Simulation summary

rutile-type RuO$_2$, (110)-oriented surface, d$_{slab}$ = 9.5 Å | hybrid DFT (HSE06) (remark: doubtful: it includes the strain energy of another functional's geometry) | surface energy 1.64 J/m²
tetragonal Hf$_2$AgZn$_2$ (P4/mbm), (101)-oriented surface, d$_{slab}$ = 10.2 Å | optB88-vdW (remark: doubtful: it includes the strain energy of another functional's geometry) | surface energy 1.86 J/m²
tetragonal Pb$_3$SnSe$_4$ (P4/mmm), (110)-oriented surface, d$_{slab}$ = 15.1 Å | hybrid DFT (HSE06) (remark: doubtful) | surface energy 0.11 J/m²
monoclinic Cd$_3$Hg$_2$Se$_2$Te$_3$ (Cm), (010)-oriented surface, d$_{slab}$ = 4.5 Å | r2SCAN+SOC (remark: doubtful: it includes the strain energy of another functional's geometry) | surface energy 0.19 J/m²
rhombohedral BaPb$_3$ (R$\bar{3}$m), (0001)-oriented surface, d$_{slab}$ = 22.9 Å | r2SCAN+rVV10 (remark: doubtful: it includes the strain energy of another functional's geometry) | surface energy 0.51 J/m²
tetragonal FeCo$_5$ (P4/mmm), (101)-oriented surface, d$_{slab}$ = 14.3 Å | DFT (r2SCAN) | surface energy 2.70 J/m²
orthorhombic TiIn (Pmma), (001)-oriented surface, d$_{slab}$ = 10.2 Å | DFT (LDA) (remark: doubtful: it includes the strain energy of another functional's geometry) | surface energy 1.44 J/m²
Sc2Ni2Si (Immm), (100) surface, 7.8 Å film | DFT (PBEsol) | surface energy 1.91 J/m²
gamma-ZrH (P42/mmc), (101) surface, 5.4 Å film | DFT (r2SCAN) | surface energy 1.65 J/m²
orthorhombic NbPd$_2$ (Immm), (010)-oriented surface, d$_{slab}$ = 5.9 Å | hybrid DFT (HSE06) (remark: doubtful: it includes the strain energy of another functional's geometry) | surface energy 2.47 J/m²
rhombohedral RbCrSe$_2$ (R3m), (11$\bar{2}$0)-oriented surface, d$_{slab}$ = 3.8 Å | DFT (r2SCAN) | surface energy 0.30 J/m²
Cu2HgGeS3Se (Cm), (010) surface, 3.9 Å film | MACE-MPA-0 (machine-learned potential) | surface energy 0.34 J/m²